Computed values

TASK on r2SCAN geometries run on β-Ga2O3 (C2/m) with Se on 4.17% of the Ga sites (1.6×10²¹ cm⁻³), periodic array of neutral dopants, site beside 4 O, at the undoped r2SCAN lattice, site symmetry m, no spin-orbit coupling (remark: not checked against measurements; another form is close in energy, and other methods may prefer it) finished: calculated centroid of the lowest majority-spin in-gap impurity band above the VBM = 0.70 eV, calculated EIB,bottom − EV for the lowest majority-spin impurity band in the gap = 0.41 eV, calculated top of the lowest majority-spin impurity band in the gap above the valence band edge = 0.80 eV, fractional occupation of the lowest-energy majority-spin impurity band in the gap = 100 %, share on Se of the lowest majority-spin impurity band in the gap = 15 %, weight on atoms neighboring Se of the lowest majority-spin impurity band in the band gap = 66 %
TASK on r2SCAN+rVV10 geometries run on 2H-WSe2 (P63/mmc) with Mn on 4.17% of the W sites (6.7×10²⁰ cm⁻³), bulk layered crystal, periodic array of neutral dopants, at the undoped r2SCAN+rVV10 lattice, site symmetry mm2, no spin-orbit coupling (remark: not checked against measurements; another form is close in energy, and other methods may prefer it; the valence band edge is ill-defined) finished: calculated centroid of the lowest majority-spin in-gap impurity band above the VBM = 0.26 eV, calculated EIB,bottom − EV for the lowest majority-spin impurity band in the gap = 0.19 eV, calculated top of the lowest majority-spin impurity band in the gap above the valence band edge = 0.29 eV, fractional occupation of the lowest-energy majority-spin impurity band in the gap = 100 %, share on Mn of the lowest majority-spin impurity band in the gap = 9 %, weight on atoms neighboring Mn of the lowest majority-spin impurity band in the band gap = 14 %
LAK on r2SCAN geometries run on Zn2SnO4 (P4122) with 6.25% of the Zn sites occupied by Ta (1.5×10²¹ cm⁻³), charge-neutral periodic doping, site bonded to 6 oxygen atoms, cell fixed to the undoped r2SCAN lattice, dopant site symmetry 1, no spin-orbit interaction (remark: not checked against measurements; its carriers are neither clearly free nor bound) finished: calculated centroid of the lowest majority-spin in-gap impurity band above the VBM = 0.11 eV, calculated EIB,bottom − EV for the lowest majority-spin impurity band in the gap = 0.00 eV, calculated top of the lowest majority-spin impurity band in the gap above the valence band edge = 0.21 eV, fractional occupation of the lowest-energy majority-spin impurity band in the gap = 100 %, share on Ta of the lowest majority-spin impurity band in the gap = 1 %, weight on atoms neighboring Ta of the lowest majority-spin impurity band in the band gap = 7 %